Computed values

| Formula | Symmetry | Case | Functional | Remark | Result | experimental value |
|---|---|---|---|---|---|---|
| BaSeS | Cc | - | PBE+D3 | doubtful: it includes the strain energy of another functional's geometry | formation energy per atom -1.46 eV atom⁻¹ | - |
| Hf2ZrSnO8 | Fmm2 | neutral Sn interstitial, 24-atom cell | PBE0@PBE | - | calculated widest gap in the density of states around E_F 2.273 eV; calculated gap between the highest occupied and lowest unoccupied levels 2.273 eV | - |
| chalcopyrite AgInS2 | - | (110) face, 6.3 Å film | HSE06@PBE | - | ionization potential 6.65 eV | - |
| Al2TaVO8 | I-4 | - | GGA-PBEsol | - | atomic volume 9.4 Å3/atom | - |
| B27 TiSi | - | (100) face, 6.4 Å film | DFT-LDA | - | calculated E_gap 0.00 eV | bulk TiSi (Pnma): band gap 0 eV (metallic, no gap) |
| PtS2 | P-3m1 | sheet, 1 layer | PBE+D3(BJ) | - | cleavage energy 0.57 J m⁻² | - |
| Si3Ge2Sn | P3m1 | (11-20) face, 4.0 Å film, hydrogen-capped | r²SCAN | - | γ (relative to bulk and molecular H2) 0.192 J m⁻² | - |
| MgCdTe2 | P3m1 | neutral Mg interstitial, 36-atom cell | HSE06@PBE | - | calculated widest gap in the density of states around E_F 0.990 eV; calculated gap between the highest occupied and lowest unoccupied levels 0.951 eV | - |